First-principles data

With PBEsol (partly with r2SCAN force constants) + T-matrix and Boltzmann transport, we obtain for Cu on C's site in 4H-SiC (space group P63mc) (4H polytype, quasi-cubic (k) C site, charge +3, Cu relaxed off the site, no free-carrier scattering, 1e20 defects/cm³, averaged over directions) (remark: the same calculation in r2SCAN missed its lab check on dopants that give free carriers; the defect's scattering is probably a little low; may not be converged in the phonon mesh; from a small supercell, whose images affect the defect strongly) a lattice thermal conductivity at 300 K (with only the defect's force-constant change) of 162 W/(m K).